Simulation summary

* PbCdGeTe₄ (space group I4̄): PET-MAD-S 1.6 (machine-learned potential) lowest zone-center optical phonon frequency (negative if imaginary) 22.45 cm^-1
* TaRuN (space group P4/nmm): PET-OMat-S (machine-learned potential) lowest zone-center optical phonon frequency (negative if imaginary) 70.20 cm^-1
* TiIr₂Al (space group P4/mmm): MACE-MPA-0 (machine-learned potential) lowest zone-center optical phonon frequency (negative if imaginary) 73.41 cm^-1
* SrZnO₂ (space group P4/mmm): GGA-PBE lowest zone-center optical phonon frequency (negative if imaginary) -253.3 cm^-1
* Ba₂HgCoO₄ (space group P4/mmm): PET-OMat-S (machine-learned potential) lowest zone-center optical phonon frequency (negative if imaginary) 51.67 cm^-1
* AlN, on the lattice of GaN: GGA-PBEsol lowest zone-center optical phonon frequency (negative if imaginary) 232.3 cm^-1, mean clamped-ion dielectric constant 4.770, static refractive index n(0) averaged over directions 2.184, birefringence Δn (n_e − n_o) 0.059; vs expt.: unstrained AlN (P63mc): electronic permittivity 4.6, refractive index 2.15 (at 413.3 nm)
* cubic ZrC, +4.5% uniaxial strain along [001], other dimensions held: DFT-LDA lowest zone-center optical phonon frequency (negative if imaginary) 325.0 cm^-1
* hcp Li: RPBE lowest zone-center optical phonon frequency (negative if imaginary) 116.8 cm^-1